Computed values

MnPd₂Ga, (100) slab, t_film ≈ 8 Å, surface ∥ parent {110}_tet
functional: DFT (PBEsol)
net magnetic moment μ: 1.1 μB per atom

Mn₂AlSi in P4/mmm, tetragonal, neutral manganese-site vacancy (VMn), 32 atoms per supercell, pure elements as reference
functional: DFT (r2SCAN)
remark: doubtful: the cells may be in different spin or electronic states, so their differences needn't come from the stated change
defect formation enthalpy ΔHf: 0.0 eV

Nb₄W₅ in I4/mmm, tetragonal
functional: DFT (r2SCAN)
unit-cell parameter a: 9.673 angstrom
lattice parameter c: 3.212 angstrom
mass per unit volume: 14.26 g/cm3
mean nearest-neighbor separation: 2.761 angstrom
minimum interatomic distance: 2.758 angstrom

RuAsSe in P2₁, monoclinic
functional: DFT (PBEsol)
remark: without LO-TO splitting
highest optical phonon frequency at Γ: 320 cm^-1

Cd2Zn5Te7 in P1, Bi substituting for Te (site 7 of 7), 1 in 14
functional: hybrid DFT (HSE06)
calculated maximum bandgap in the neighbourhood of the Fermi energy: 1.402 eV
calculated E_LUMO − E_HOMO: 0.000 eV

SnTe₃ in P4/nmm, tetragonal, (001) surface, film thickness 12.9 Å
functional: MS-PBEl
work function φ: 4.9 eV

Sc₂FeCo₃ in P6₃/mmc, hexagonal, (101̄0) surface, film thickness 4.2 Å
functional: DFT (r2SCAN)
DOS within ~0.2 eV of EF: 0.812 states/eV per atom
spin polarization P close to the Fermi level: -48.43 %
largest atomic spin magnetic moment: 2.827 Bohr magnetons

TiMo₂Al₈ in Cm, monoclinic, neutral aluminum-site vacancy (VAl) (site 8 of 8), 33 atoms per supercell, pure elements as reference
functional: PET-OMAD-S (machine-learned potential)
defect formation enthalpy ΔHf: 2.2 eV

K2CdGeO4 in I-4, (100) surface, 5.9 Å film
functional: DFT (r2SCAN)
electron affinity: 1.8 eV

Zr2W2C3 in R-3m, Mo substituting for W, 1 in 8
functional: PET-OMat-S (machine-learned potential)
substitution energy: -0.2 eV

V₃Cr₅ in Im3̄m, cubic, substitutional nickel on the chromium site (Ni_Cr) (next to 8 Cr), site fraction 1/20
functional: hybrid DFT (HSE06)
substitution energy: 0.0 eV

lacunar spinel Mo₄AlS₈ in F4̄3m, cubic, substitutional indium on the molybdenum site (InMo), site fraction 1/8
functional: DFT (PBEsol)
DOS within ~0.4 eV of EF: 0.309 states/eV per atom
total spin moment ms of the cell: 0.000 Bohr magnetons
largest atomic spin magnetic moment: 0.000 Bohr magnetons

Sr₂Zr₂Sb₂OF₂ in I4/mmm, tetragonal, (100) surface, film thickness 8.6 Å
functional: BLYP
remark: doubtful: it includes the strain energy of another functional's geometry
γ_surf: 0.8 J m-2

ZnSi₃₄C₃₅ in R3, rhombohedral
functional: DFT (PBEsol)
remark: doubtful: the moment doesn't fit the electron count, so bands are partly filled on this k-mesh
largest atomic spin magnetic moment: 0.068 Bohr magnetons

Ge₂Si in C222₁, orthorhombic, neutral interstitial germanium (Geᵢ), 24-atom host supercell
functional: hybrid DFT (HSE06)
calculated E_LUMO − E_HOMO: 0.000 eV

Fe₇Ga₃ in C2/m, monoclinic, (100) surface, film thickness 12.7 Å
functional: hybrid DFT (HSE06)
DOS within ~0.2 eV of EF: 0.397 states/eV per atom
spin polarization P close to the Fermi level: -30.68 %
largest atomic spin magnetic moment: 3.220 Bohr magnetons